Calculated properties

[LAK on r²SCAN geometries] Tl-doped InGaZnO4 (R3m, 11.1% of In sites substituted, 1.4×10²¹ cm⁻³), Ga and Zn ordered into separate layers, periodic impurities in the neutral charge state, lattice vectors from r2SCAN before doping, SOC off (remark: the same calculation in HSE06 missed its lab check): calculated change in Eg with doping (host-like valence edge to host-like conduction edge) = -0.143 eV
[r²SCAN on r²SCAN+rVV10 geometries] rhenium-doped 2H-MoTe2 (P63/mmc) at a doping level of 5.4×10²⁰ atoms/cm³ (4.17% Mo-site substitution), bulk layered crystal, periodic array of neutral dopants, at the undoped r2SCAN+rVV10 lattice, site symmetry mm2, no spin-orbit coupling (remark: not checked against measurements; another form is close in energy, and other methods may prefer it; other states lie between the host-like edges): calculated change in Eg with doping (host-like valence edge to host-like conduction edge) = 0.005 eV
[r²SCAN on r²SCAN+rVV10 geometries] phosphorus-doped 2H-MoSe2 (P63/mmc) at a doping level of 6.7×10²⁰ atoms/cm³ (2.08% Se-site substitution), neutral dopants periodically arranged in the layered bulk, cell fixed to the undoped r2SCAN+rVV10 one, spin-orbit interaction omitted (remark: the same calculation in HSE06 missed its lab check): calculated change in Eg with doping (host-like valence edge to host-like conduction edge) = -0.090 eV
[TASK on r²SCAN geometries] SnO2 (P42/mnm) with Ce on 2.08% of the Sn sites (5.7×10²⁰ cm⁻³), periodic array of neutral dopants, at the undoped r2SCAN lattice, no spin-orbit coupling (remark: the same calculation in HSE06 missed its lab check; other states lie between the host-like edges): calculated change in Eg with doping (host-like valence edge to host-like conduction edge) = 0.128 eV
[TASK on r²SCAN geometries] 3C-SiC (space group F-43m) doped with 3.0×10²¹ cm⁻³ In occupying 6.25% of the Si sites, periodic dopants in the neutral charge state, lattice vectors of the r2SCAN-relaxed undoped host, spin-orbit effects omitted (remark: the same calculation in HSE06 missed its lab check): calculated change in Eg with doping (host-like valence edge to host-like conduction edge) = -0.036 eV
[r2SCAN] InGaZnO4 (R3m) with F on 6.25% of the O sites (3.1×10²¹ cm⁻³), crystal with Ga and Zn in separate layers, periodic array of neutral dopants, site beside 1 Ga and 3 Zn, at the undoped r2SCAN lattice, site symmetry 3m, no spin-orbit coupling (remark: the same calculation in HSE06 missed its lab check; another form is close in energy, and other methods may prefer it): calculated change in Eg with doping (host-like valence edge to host-like conduction edge) = 0.086 eV
[HSE06 on r²SCAN geometries] SiGe (F-43m) at 6.25% Sn occupancy of the Si site (1.5×10²¹ Sn atoms per cm³), ordered alloy, periodically repeated neutral dopants, lattice constants fixed at the undoped r2SCAN values, no SOC (remark: this method missed its lab check): calculated change in Eg with doping (host-like valence edge to host-like conduction edge) = -0.061 eV
[r2SCAN] carbon-doped Si3Ge (P-4m2) containing 7.5×10²⁰ cm⁻³ of substitutional C_Ge (6.25% of that sublattice), ordered alloy, periodically repeated neutral dopants, lattice constants fixed at the undoped r2SCAN values, no SOC (remark: the same calculation in HSE06 missed its lab check): calculated change in Eg with doping (host-like valence edge to host-like conduction edge) = 0.033 eV
[LAK on r²SCAN geometries] 4H polytype of SiC (P6₃mc) in which tin occupies 0.781% of the carbon sites (3.8×10²⁰ dopants per cm³), periodically repeated neutral dopants, h site coordinated by 4 Si, r2SCAN lattice constants of the pristine host, site symmetry 3m, no SOC (remark: the same calculation in HSE06 missed its lab check; another form is close in energy, and other methods may prefer it; other states lie between the host-like edges): calculated change in Eg with doping (host-like valence edge to host-like conduction edge) = 0.034 eV
[HSE06 on r²SCAN geometries] InAs (F-43m) with Si on 6.25% of the In sites (1.1×10²¹ cm⁻³), periodic array of neutral dopants, at the undoped r2SCAN+rVV10 lattice, no spin-orbit coupling (remark: this method missed its lab check): calculated change in Eg with doping (host-like valence edge to host-like conduction edge) = -0.140 eV
[HSE06 on r²SCAN+rVV10 geometries] tantalum-doped 2H-MoS2 (P63/mmc) at a doping level of 7.7×10²⁰ atoms/cm³ (4.17% Mo-site substitution), neutral dopants periodically arranged in the layered bulk, cell fixed to the undoped r2SCAN+rVV10 one, spin-orbit interaction omitted (remark: this method missed its lab check): calculated change in Eg with doping (host-like valence edge to host-like conduction edge) = -0.102 eV
[r²SCAN on r²SCAN+rVV10 geometries] phosphorus-doped 2H-WS2 (P63/mmc) at a doping level of 5.7×10²⁰ atoms/cm³ (1.56% S-site substitution), neutral dopants periodically arranged in the layered bulk, cell fixed to the undoped r2SCAN+rVV10 one, spin-orbit interaction omitted (remark: the same calculation in HSE06 missed its lab check): calculated change in Eg with doping (host-like valence edge to host-like conduction edge) = -0.051 eV
[r2SCAN] GaAs (F-43m) with Mg replacing 3.7% of the Ga atoms (8.1×10²⁰ cm⁻³), periodic dopants in the neutral charge state, lattice vectors of the r2SCAN-relaxed undoped host, spin-orbit effects omitted (remark: the same calculation in HSE06 missed its lab check): calculated change in Eg with doping (host-like valence edge to host-like conduction edge) = 0.003 eV
[TASK on r²SCAN geometries] InP (F-43m) at 6.25% Be occupancy of the In site (1.2×10²¹ Be atoms per cm³), ordered neutral dopants, r2SCAN+rVV10 lattice parameters of the pristine host, spin-orbit coupling neglected (remark: the same calculation in HSE06 missed its lab check): calculated change in Eg with doping (host-like valence edge to host-like conduction edge) = 0.004 eV
[LAK on r²SCAN geometries] InAs (F-43m) at 6.25% Zn occupancy of the In site (1.1×10²¹ Zn atoms per cm³), ordered neutral dopants, r2SCAN+rVV10 lattice parameters of the pristine host, spin-orbit coupling neglected (remark: the same calculation in HSE06 missed its lab check): calculated change in Eg with doping (host-like valence edge to host-like conduction edge) = -0.010 eV
[HSE06 on r²SCAN geometries] Te-doped Ge (Fd-3m, 6.8×10²⁰ cm⁻³, 1.56 at.% substitutional Te), periodic neutral impurities, r2SCAN lattice of the undoped host, spin-orbit coupling neglected, conduction band minimum taken at the L point (remark: this method missed its lab check; the band edge that is followed isn't the host's outermost in this method): calculated change in Eg with doping (host-like valence edge to host-like conduction edge) = -0.049 eV
[LAK on r²SCAN geometries] Y-substituted In2O3 (Ia-3, 6.25% of the In sublattice, dopant concentration 1.9×10²¹ cm⁻³), uncharged dopants in a regular array, each next to 6 oxygen atoms, r2SCAN lattice as before doping, point symmetry 2 at the dopant, SOC ignored (remark: the same calculation in HSE06 missed its lab check; another form is close in energy, and other methods may prefer it): calculated change in Eg with doping (host-like valence edge to host-like conduction edge) = 0.231 eV
[TASK on r²SCAN geometries] 3C-SiC (space group F-43m) doped with 1.8×10²¹ cm⁻³ As occupying 3.7% of the C sites, periodic dopants in the neutral charge state, lattice vectors of the r2SCAN-relaxed undoped host, spin-orbit effects omitted (remark: the same calculation in HSE06 missed its lab check): calculated change in Eg with doping (host-like valence edge to host-like conduction edge) = -0.313 eV
[r2SCAN] Ia-3 phase of In2O3 with antimony incorporated at 3.12% of its indium sites (9.5×10²⁰ dopants per cm³), uncharged dopants in a regular array, each next to 6 oxygen atoms, r2SCAN lattice as before doping, point symmetry -3 at the dopant, SOC ignored (remark: the same calculation in HSE06 missed its lab check; another form is close in energy, and other methods may prefer it): calculated change in Eg with doping (host-like valence edge to host-like conduction edge) = -0.159 eV
[HSE06 on r²SCAN geometries] SiGe (F-43m) with N replacing 3.7% of the Ge atoms (8.7×10²⁰ cm⁻³), chemically ordered alloy, ordered neutral dopants, lattice constants fixed at pristine r2SCAN values, dopant site symmetry 3m, SOC neglected (remark: not checked against measurements; another form is close in energy, and other methods may prefer it; other states lie between the host-like edges): calculated change in Eg with doping (host-like valence edge to host-like conduction edge) = -0.017 eV, calculated E_LUMO − E_HOMO of the doped cell over the sampled k-points = 0.173 eV
[HSE06 on r²SCAN geometries] Sn-substituted In2O3 (Ia-3, 6.25% of the In sublattice, dopant concentration 1.9×10²¹ cm⁻³), uncharged dopants in a regular array, each next to 6 oxygen atoms, r2SCAN lattice as before doping, point symmetry -3 at the dopant, SOC ignored (remark: this method missed its lab check; another form is close in energy, and other methods may prefer it): calculated change in Eg with doping (host-like valence edge to host-like conduction edge) = -0.244 eV
[HSE06 on r²SCAN geometries] InAs (F-43m) with Cd replacing 3.7% of the In atoms (6.6×10²⁰ cm⁻³), ordered neutral dopants, r2SCAN+rVV10 lattice parameters of the pristine host, spin-orbit coupling neglected (remark: this method missed its lab check): calculated change in Eg with doping (host-like valence edge to host-like conduction edge) = -0.034 eV
[TASK on r²SCAN geometries] InAs (F-43m) at 6.25% Te occupancy of the As site (1.1×10²¹ Te atoms per cm³), ordered neutral dopants, r2SCAN+rVV10 lattice parameters of the pristine host, spin-orbit coupling neglected (remark: the same calculation in HSE06 missed its lab check): calculated change in Eg with doping (host-like valence edge to host-like conduction edge) = 0.055 eV
[LAK on r²SCAN geometries] Si3Ge (space group P-4m2) with 4.17% of the Si atoms replaced by Sb (1.5×10²¹ cm⁻³), ordered alloy, periodic array of neutral dopants, site beside 2 Si and 2 Ge, at the undoped r2SCAN lattice, site symmetry mm2, no spin-orbit coupling (remark: the same calculation in HSE06 missed its lab check; another form is close in energy, and other methods may prefer it): calculated change in Eg with doping (host-like valence edge to host-like conduction edge) = -0.031 eV
[TASK on r²SCAN geometries] SiGe (F-43m) with P replacing 3.12% of the Si atoms (7.3×10²⁰ cm⁻³), ordered alloy, periodically repeated neutral dopants, lattice constants fixed at the undoped r2SCAN values, no SOC (remark: the same calculation in HSE06 missed its lab check): calculated change in Eg with doping (host-like valence edge to host-like conduction edge) = -0.023 eV
[LAK on r²SCAN geometries] monoclinic β-Ga2O3 (C2/m) with 5.56% of the O atoms replaced by Br (3.2×10²¹ cm⁻³), periodic array of neutral dopants, site beside 3 Ga (1 of them tetrahedral), at the undoped r2SCAN lattice, no spin-orbit coupling (remark: the same calculation in HSE06 missed its lab check; forms that distort the whole host were lower): calculated change in Eg with doping (host-like valence edge to host-like conduction edge) = -0.232 eV
[TASK on r²SCAN geometries] 4H-SiC (P63mc) with P on 1.56% of the C sites (7.6×10²⁰ cm⁻³), periodic array of neutral dopants, site beside 4 Si (hexagonal), at the undoped r2SCAN lattice, site symmetry 3m, no spin-orbit coupling (remark: the same calculation in HSE06 missed its lab check; another form is close in energy, and other methods may prefer it): calculated change in Eg with doping (host-like valence edge to host-like conduction edge) = -0.101 eV
[HSE06 on r²SCAN geometries] GaAs (F-43m) with Si on 6.25% of the As sites (1.4×10²¹ cm⁻³), periodic array of neutral dopants, at the undoped r2SCAN lattice, no spin-orbit coupling (remark: this method missed its lab check): calculated change in Eg with doping (host-like valence edge to host-like conduction edge) = -0.004 eV
[LAK on r²SCAN+rVV10 geometries] bromine-doped 2H-WS2 (P63/mmc) at a doping level of 7.7×10²⁰ atoms/cm³ (2.08% S-site substitution), neutral dopants periodically arranged in the layered bulk, cell fixed to the undoped r2SCAN+rVV10 one, spin-orbit interaction omitted (remark: not checked against measurements; its carriers are neither clearly free nor bound): calculated change in Eg with doping (host-like valence edge to host-like conduction edge) = -0.057 eV
[r2SCAN] 3C-SiC (space group F-43m) doped with 1.5×10²¹ cm⁻³ P occupying 3.12% of the Si sites, periodic dopants in the neutral charge state, lattice vectors of the r2SCAN-relaxed undoped host, spin-orbit effects omitted (remark: the same calculation in HSE06 missed its lab check): calculated change in Eg with doping (host-like valence edge to host-like conduction edge) = -0.008 eV
[TASK on r²SCAN+rVV10 geometries] hexagonal WS2 (2H, P63/mmc) with 12.5% V occupancy of the W site (2.3×10²¹ V atoms/cm³), neutral dopants periodically arranged in the layered bulk, cell fixed to the undoped r2SCAN+rVV10 one, spin-orbit interaction omitted (remark: the same calculation in HSE06 missed its lab check): calculated change in Eg with doping (host-like valence edge to host-like conduction edge) = -0.177 eV
[HSE06 on r²SCAN geometries] SiGe (F-43m) at 6.25% Tl occupancy of the Si site (1.5×10²¹ Tl atoms per cm³), ordered alloy, periodically repeated neutral dopants, lattice constants fixed at the undoped r2SCAN values, no SOC (remark: this method missed its lab check): calculated change in Eg with doping (host-like valence edge to host-like conduction edge) = -0.251 eV